Within r2SCAN, an ultrathin sheet of GaI3 is found to have a calculated minimum vertical band gap of 1.817 eV. rhombohedral Zr3N2 [R-3c] was studied in PBE, where its D(E) averaged from about 0.2 eV below to about 0.2 eV above EF equals 0.410 states/eV per atom. Within PBE, hexagonal Sc5PtSb3 [P6_3/mcm] (biaxial ε∥ = +3%, (0001) plane) is found to have a unit cell dimension a of 8.983 Å, a length of lattice vector c of 5.852 Å, a ρ_calc of 6.376 g/cc, a mean nearest-neighbor separation of 2.908 Å, a minimum first-shell coordination distance d_min of Sc of 2.764 Å and a maximum first-shell bond length around scandium of 3.145 Å. Within PBE, Ga2AlN3 [I-4m2] is found to have a polycrystalline shear modulus in the Voigt-Reuss-Hill approximation of 108.1 GPa, a polycrystalline Young's modulus (Hill) of 269.9 GPa, an elastic modulus C11 of 356.4 GPa, an elastic modulus C12 of 44.44 GPa and an elastic modulus C13 of 136.8 GPa. bcc Sr was studied in WC, where its bulk elastic modulus equals 15 GPa. Experiment gives Sr (fcc, Fm-3m) a bulk modulus of 11.61 GPa (298 K, annealed). Within PBE, rhombohedral Ga5P3As2 [R3m] is found to have a hole conductivity effective mass (directional harmonic mean) of 0.147 m0, a polycrystalline shear modulus in the Voigt-Reuss-Hill approximation of 46.58 GPa, a polycrystalline Young's modulus (Hill) of 114.4 GPa, an elastic modulus C11 of 139.3 GPa and an elastic modulus C12 of 39.19 GPa. Within PBE, Ta3NbO10 [Amm2] is found to have a unit cell dimension a of 7.214 Å, a b of 7.204 Å, a length of lattice vector c of 9.540 Å, a ρ_calc of 5.330 g/cc and a mean nearest-neighbor separation of 1.880 Å. Within PBEsol, monoclinic Al2TaCo3 [Cm] is found to have a ρ_calc of 9.129 g/cc, a mean nearest-neighbor separation of 2.437 Å, a unit cell dimension a of 10.72 Å, a b of 3.673 Å, a length of lattice vector c of 7.613 Å and an angle β between the conventional lattice vectors a and c of 91.22 °. rhombohedral PdNi [R-3m] was studied in MACE-MPA-0 (machine-learned potential), where its volume per atom equals 13.4 Å³/atom. Within PBE, trigonal Ga4Al2N5P [P3m1] (biaxial ε∥ = +1.2%, (0001) plane) is found to have a relative change in the (0001) interplanar spacing of -0.613 %. cubic PbTiO3 was studied in GW (G₀W₀@PBE), where its calculated minimum vertical band gap equals 3.062 eV. Within PET-OMAD-S (machine-learned potential), monoclinic SnGe2Si3N8 [Pm] is found to have a volume per atom of 12.0 Å³/atom. orthorhombic FeTeSe [Pmn2_1] was studied in HSE06, where its calculated band gap equals 1.06 eV. Within PBE, rhombohedral Zr3Ge3N8 [R3] is found to have a hole conductivity effective mass (directional harmonic mean) of 1.435 m0. Within PBEsol, LuSe [P63/mmc] is found to have a ρ_calc of 9.717 g/cc, a mean nearest-neighbor separation of 2.805 Å, a unit cell dimension a of 3.741 Å, a length of lattice vector c of 7.162 Å and a shortest interatomic distance involving Lu of 2.805 Å. rhombohedral GaAl4As5 [R3m] (uniaxial [0001] strain of +2.4%) was studied in LDA, where its ΔE vs. the undeformed cell equals 5.317 meV/atom and its uniaxial tensile stress (negative in compression) equals 3.165 GPa.